rVV10 predicts that PbSiCSn [P3m1, trigonal] has a near-Fermi-level density of states (DOS, window half-width ≈ 0.4 eV) of 0.364 states/eV per atom. r2SCAN gives the tantalum ruthenium silicide TaRuSi [Ima2, orthorhombic] (+1% (001) biaxial strain) a near-Fermi-level density of states (DOS, window half-width ≈ 0.4 eV) of 0.651 states/eV per atom, an E(ε) − E(0) of 3.360 meV per atom and an average of the two in-plane principal stresses (tension taken as positive) of 3.747 GPa. PBE gives TaSbSe5 [Cmmm, orthorhombic] (under 20 GPa) a near-Fermi-level density of states (DOS, window half-width ≈ 0.4 eV) of 0.640 states/eV per atom. PBEsol gives fcc nickel (treated as non-magnetic) (remark: doubtful) a near-Fermi-level density of states (DOS, window half-width ≈ 0.4 eV) of 2.115 states/eV per atom. r2SCAN predicts that Sn3C2Ge [P63mc] (-0.75% biaxial strain in the (0001) plane) has a near-Fermi-level density of states (DOS, window half-width ≈ 0.4 eV) of 0.194 states/eV per atom, an E(ε) − E(0) of 1.461 meV per atom and an average of the two in-plane principal stresses (tension taken as positive) of -1.484 GPa. rev-vdW-DF2 gives FeCl2 [C2/m] (on the lattice of MnCl2) (remark: doubtful) a near-Fermi-level density of states (DOS, window half-width ≈ 0.4 eV) of 0.979 states/eV per atom. revPBE gives RuPtNi2Al8 [C2] a near-Fermi-level density of states (DOS, window half-width ≈ 0.4 eV) of 0.463 states/eV per atom. WC gives the zirconium titanium molybdenum silicide ZrTi2MoSi8 [C222, orthorhombic] a near-Fermi-level density of states (DOS, window half-width ≈ 0.4 eV) of 0.345 states/eV per atom. PBEsol gives the cobalt platinum silicide Co3Pt2Si10 [C2/m, monoclinic] a near-Fermi-level density of states (DOS, window half-width ≈ 0.4 eV) of 0.228 states/eV per atom. GFN1-xTB (tight binding) gives the tungsten molybdenum vanadium sulfide W2MoVS8 [Pmm2, orthorhombic] (-1.5% (010) biaxial strain) a near-Fermi-level density of states (DOS, window half-width ≈ 0.4 eV) of 0.361 states/eV per atom, an E(ε) − E(0) of 4.188 meV per atom and an average of the two in-plane principal stresses (tension taken as positive) of -2.883 GPa. rev-vdW-DF2 predicts that Ge2InScTe5 [P-3m1, trigonal] has a near-Fermi-level density of states (DOS, window half-width ≈ 0.4 eV) of 0.284 states/eV per atom. r2SCAN predicts that the titanium tantalum tungsten carbide Ti4TaW3C4 [Cm, monoclinic] (+2% (001) biaxial strain) has a near-Fermi-level density of states (DOS, window half-width ≈ 0.4 eV) of 0.611 states/eV per atom, an E(ε) − E(0) of 9.925 meV per atom and an average of the two in-plane principal stresses (tension taken as positive) of 6.324 GPa.